Calculations on the (10-10) face of Hf3Co2Au3 in No. 189 (6.0 Å film) with HSE yield a workfunction of 3.93 eV.
With GGA-PBEsol, we obtain for a (110) thin film of La2Sc (about 10 Å thick, with Ag for the outermost La) an average DOS within approximately ±0.2 eV of the Fermi level of 1.267 states/eV per atom.
With AM05, we obtain for the (010) surface of CoNiGe2 in Pmn21 (10.6 Å film) a workfunction of 4.44 eV.
With HSE, we obtain for the (110) face of RuSn in No. 221 (4.5 Å film) (remark: doubtful: it includes the strain energy of another functional's geometry) a specific surface energy of 1.44 J/m2.
With optB88-vdW, we obtain for a gold-on-mercury substitution (site 2 of 4) in Hg7ZnTe8 in No. 38 (1 in 14) (remark: doubtful: it includes the strain energy of another functional's geometry) a ΔE_sub of 0.51 eV.
Calculations on TiMn2O6 in No. 162 with GAM (remark: not the ground state; doubtful: it includes the strain energy of another functional's geometry) yield an enthalpy of formation of -1.63 eV atom⁻¹.
Calculations on a neutral missing gallium atom (6-fold site) in Mg2Ga3AlO8 in No. 12 (28-atom cell) with r²SCAN yield an average outward movement of the atoms coordinating the defect site of 0.191 Å and a maximum host-atom displacement of 0.279 Å.
Calculations on Ta2Mo in I4/mmm with rMS-RPBEl (remark: doubtful: it includes the strain energy of another functional's geometry) yield an enthalpy of formation of -0.15 eV atom⁻¹.
With GGA-PBEsol, we obtain for the (10-10) face of Y2RhGa3 in No. 194 (14.2 Å film) a specific surface energy of 1.22 J/m2.
With r²SCAN, we obtain for a neutral Ti-on-Nb antisite (4-fold site) in ZnTiNb2O8 in P2 (24-atom cell) (remark: doubtful: the cell's symmetry or starting geometry may have kept it from a lower structure) a highest spin moment of any atom of 0.232 Bohr magnetons.
Calculations on ZnIn2TiO6 in No. 146 with HSE yield an a-axis lattice constant of 5.306 Å and a length of lattice vector c of 14.24 Å.
With MS-B86bl, we obtain for Ni2Cu3Ag3Al2 in No. 6 (remark: doubtful: it includes the strain energy of another functional's geometry) an energy relative to the composition-weighted average of NiCu3Al and NiAg3Al in their R3m forms of 27.32 meV atom⁻¹.
With r2SCAN+SOC, we obtain for Bi substituting for Sb (next to 1 Al and 3 In) in InAlPSb in P3m1 (1 in 18) a ΔE_sub of 0.63 eV.
With TASK, we obtain for Mg3Pr in Fm-3m a highest spin moment of any atom of 2.144 Bohr magnetons.
Calculations on neutral interstitial oxygen in V6WO12 in No. 148 (38-atom cell) with HSE (remark: doubtful: the average over energy may be far from the value at the Fermi level itself, and can even change the other way) yield an average DOS within approximately ±0.4 eV of the Fermi level of 0.092 states/eV per atom and a DOS spin polarization near EF of 100 %.
With GGA-PBEsol, we obtain for SnNi2S3 in No. 164 an average DOS within approximately ±0.4 eV of the Fermi level of 0.562 states/eV per atom, a DOS spin polarization near EF of 1.78 %, a Voigt–Reuss–Hill shear modulus of 30.61 GPa, a Young's modulus (Voigt–Reuss–Hill average) of 80.16 GPa, a c11 of 122.1 GPa and a c12 of 59.56 GPa.
Calculations on Mg2ZrTi in P4mm with PBEsol+DMFT yield a maximum dynamically screened moment of a d shell in the paramagnetic state of 0.199 Bohr magnetons, an instantaneous d-shell moment (maximum over sites) of 1.708 Bohr magnetons and a mass enhancement m*/m of 1.144.
With PET-OMAD-S (machine-learned potential), we obtain for NbVIr2 in P4/mmm an energy relative to the composition-weighted average of NbIr and VIr in their P4/mmm forms of 17.00 meV atom⁻¹.
Calculations on ZrMoO4 in No. 65 with PBEsol+DMFT yield a maximum dynamically screened moment of a d shell in the paramagnetic state of 1.774 Bohr magnetons and an instantaneous d-shell moment (maximum over sites) of 2.159 Bohr magnetons.
Calculations on Ti substituting for Ge in GeBi4Te7 in P-3m1 (1 in 4) with r2SCAN+rVV10 yield an a-axis lattice constant of 4.363 Å, a length of lattice vector c of 24.33 Å, a ⟨d⟩ from the doped site to its 6 NNs of 2.915 Å and a change in average atomic volume of -0.165 %.
With r²SCAN, we obtain for the (0001) surface of Pd3In in P63/mmc (9.1 Å film) (remark: doubtful) an average DOS within approximately ±0.2 eV of the Fermi level of 0.867 states/eV per atom.
With DFT-LDA, we obtain for the (110) face of MgScZnIn in No. 216 (21.6 Å film) (remark: doubtful) an average DOS within approximately ±0.2 eV of the Fermi level of 0.404 states/eV per atom.
With r²SCAN, we obtain for a niobium-on-vanadium substitution in Ti7V3Si6 in No. 189 (1 in 6) (remark: doubtful) a net spin magnetic moment per cell of 4.229 Bohr magnetons.
With rVV10, we obtain for a chromium-on-manganese substitution (8-fold site) in VMn2Se3 in No. 6 (1 in 8) an a-axis lattice constant of 7.097 Å, a unit-cell parameter b of 3.552 Å, a length of lattice vector c of 9.787 Å, a ⟨d⟩ from the doped site to its 8 NNs of 2.583 Å and a change in average atomic volume of -0.704 %.
With r²SCAN, we obtain for neutral antisite cadmium on the tin sublattice (site 2 of 2) in CdSn3Se4 in No. 166 (32-atom cell, from the pure elements) a defect formation enthalpy ΔHf of -0.39 eV.
Calculations on NaAg2Bi3ZrS8 in C2/m with mBEEF yield a harmonic mean of the directional hole effective masses of 0.267 mₑ.
Calculations on Fe4ZnGa in C2/m with HSE yield a net magnetization of 1.68 Bohr magnetons per atom.
Calculations on a zirconium-on-titanium substitution in HfGa2-type TiAl2 (1 in 8) with PET-OMat-S (machine-learned potential) yield a ΔE_sub of -0.08 eV.
With r2SCAN+rVV10, we obtain for the (101) surface of Ti2TaCo3 in P4/mmm (5.5 Å film) an average DOS within approximately ±0.2 eV of the Fermi level of 0.955 states/eV per atom.
Calculations on the (010) face of zinc metatitanate in No. 2 (9.7 Å film) with TM yield an electron affinity of 3.76 eV.
Calculations on a neutral missing barium atom (14-fold site) in Ba4SrGaAl5 in No. 187 (33-atom cell, from the pure elements) with r2SCAN+D4 yield a defect formation enthalpy ΔHf of 1.66 eV.
Calculations on the (10-10) face of barium hafnium sulfide in No. 167 (4.1 Å film) with r²SCAN yield a calculated minimum direct band gap of 3.005 eV.